* Al11InSb12 (space group Cm): HSE06 DOS within ~0.4 eV of EF 0.255 states/eV per atom, InSb–AlSb mixing energy (Cmcm endmembers as reference) 10.50 meV atom⁻¹
* MnFe3Te4 (space group P-43m): PBEsol (remark: not the ground state) DOS within ~0.4 eV of EF 1.113 states/eV per atom, spin polarization ratio near the Fermi energy -31.72 %, maximum atom-resolved spin moment 2.128 Bohr magnetons, magnetocrystalline anisotropy energy (MAE, easy axis positive) 0.000 meV atom⁻¹, magnetocrystalline anisotropy energy per unit volume (positive values favor an easy axis) 0.000 MJ/m³, orbital contribution to the magnetic moment of the most magnetic element 0.041 Bohr magnetons
* Ta4Nb4AsP7 (space group Cm): MS-PBEl DOS within ~0.4 eV of EF 0.195 states/eV per atom
* Co₃CuO (space group Pm3̄m): LDA+U DOS within ~0.4 eV of EF 0.584 states/eV per atom, spin polarization ratio near the Fermi energy -78.64 %, maximum atom-resolved spin moment 1.449 Bohr magnetons
* LaIrAl (space group Pnma): rev-vdW-DF2 DOS within ~0.4 eV of EF 0.596 states/eV per atom
* Yb2CdS4 (space group I41/amd), neutral Cd vacancy, 28-atom cell: r2SCAN (remark: doubtful: the average over energy may be far from the value at the Fermi level itself, and can even change the other way) DOS within ~0.4 eV of EF 2.790 states/eV per atom
* beta-Ti3Au (space group Pm-3n), Zr substituting for Au, 25% Zr: r2SCAN DOS within ~0.4 eV of EF 1.204 states/eV per atom
* LaInAl (space group P6̄m2), Al_In×, 36-site supercell: r2SCAN-L DOS within ~0.4 eV of EF 0.548 states/eV per atom
* Zr2Ta3Fe (space group R-3m): TPSS DOS within ~0.4 eV of EF 0.843 states/eV per atom
* Fe₅Co₂Pd₂Ni (space group P4/mmm), Mn_Fe (next to 4 Co, 4 Fe and 4 Pd), 10% Mn substitution: r2SCAN DOS within ~0.4 eV of EF 0.584 states/eV per atom, spin polarization ratio near the Fermi energy -57.47 %, net magnetic moment of the simulation cell (spin only) 41.19 Bohr magnetons, maximum atom-resolved spin moment 3.765 Bohr magnetons
* AgCuZnGeTe₄ (space group I4̄), Pb_Ag, on 1 of 4 sublattice sites: HISS DOS within ~0.4 eV of EF 0.183 states/eV per atom
* LaNi₄Zn₂ (space group I4/mmm): BEEF-vdW DOS within ~0.4 eV of EF 0.840 states/eV per atom
* Ti₇CuAl₆ (space group P2/m), Mo_Ti (site 2 of 4), on 1 of 14 sublattice sites: PBEsol DOS within ~0.4 eV of EF 0.881 states/eV per atom
* Sc₄Ir₃Ag (space group R3̄m): HSE06 DOS within ~0.4 eV of EF 0.413 states/eV per atom
* V₆AlGe (space group Pm3̄), Ga_Ge, on 1 of 4 sublattice sites: BEEF-vdW DOS within ~0.4 eV of EF 1.414 states/eV per atom, spin polarization ratio near the Fermi energy -5.55 %, net magnetic moment of the simulation cell (spin only) 5.284 Bohr magnetons, maximum atom-resolved spin moment 0.186 Bohr magnetons
* Sc₃CAs (space group Cmcm), V_C×, 30-site supercell: rMS-RPBEl DOS within ~0.4 eV of EF 0.720 states/eV per atom
* L10 AuCu (space group P4/mmm), Ge_Au, 6.25% Ge substitution: r2SCAN DOS within ~0.4 eV of EF 0.283 states/eV per atom
* CaCu₆Si₂ (space group P4/mmm), Sb_Si, on 1 of 8 sublattice sites: vdW-DF3-opt1 DOS within ~0.4 eV of EF 0.291 states/eV per atom
* CoIn2Te4 (space group C2): PBEsol DOS within ~0.4 eV of EF 0.543 states/eV per atom, spin polarization ratio near the Fermi energy -39.59 %, maximum atom-resolved spin moment 1.791 Bohr magnetons
* La₆AgGa (space group C2/m), Zn_Ag, on 1 of 4 sublattice sites: PBEsol DOS within ~0.4 eV of EF 1.219 states/eV per atom
* Hf₃ZnGa₃ (space group C2/m): LDA DOS within ~0.4 eV of EF 0.509 states/eV per atom
* Ga4AlBN4Bi2 (space group Cm): HSE06 DOS within ~0.4 eV of EF 0.151 states/eV per atom
* Zr₄CuGa (space group I422), Cu_Zr×, 24-site supercell: HSE06 DOS within ~0.4 eV of EF 0.715 states/eV per atom
* Fe₂CoPd₉ (space group P4/mmm): r2SCAN DOS within ~0.4 eV of EF 0.767 states/eV per atom, spin polarization ratio near the Fermi energy -45.50 %, maximum atom-resolved spin moment 3.575 Bohr magnetons
* NbMo₄ (space group I4/m), Hf_Nb, on 1 of 5 sublattice sites: r2SCAN DOS within ~0.4 eV of EF 0.515 states/eV per atom
* Zr₄RhCu₃ (space group R3̄m), V_Zr× (14-fold site), 32-site supercell: PBEsol (remark: doubtful: this method may have relaxed the cell to another structure than the given one) DOS within ~0.4 eV of EF 0.858 states/eV per atom
* ZrNbGa (space group P4/nmm), Nb_Zr×, 24-site supercell: HSE06 DOS within ~0.4 eV of EF 0.620 states/eV per atom
* Y₂Pd₃AgAl₄ (space group P4̄m2): LAK DOS within ~0.4 eV of EF 0.562 states/eV per atom
* Hf2CSb (space group P63/mmc), neutral Hf vacancy, 32-atom cell: r2SCAN DOS within ~0.4 eV of EF 0.430 states/eV per atom
* Ba₂SrAu₆ (space group P3̄1m), V_Ba×, 27-site supercell: r2SCAN+D4 (remark: doubtful: the average over energy may be far from the value at the Fermi level itself, and can even change the other way) DOS within ~0.4 eV of EF 0.269 states/eV per atom
* MgCdCu₂O₄ (space group Cmmm): r2SCAN (remark: doubtful: a missing or small moment may come from starting with too little spin, or none) DOS within ~0.4 eV of EF 0.391 states/eV per atom
* BaCuBiAs (space group P4/nmm), V_Bi×, 32-site supercell: HLE17 DOS within ~0.4 eV of EF 0.616 states/eV per atom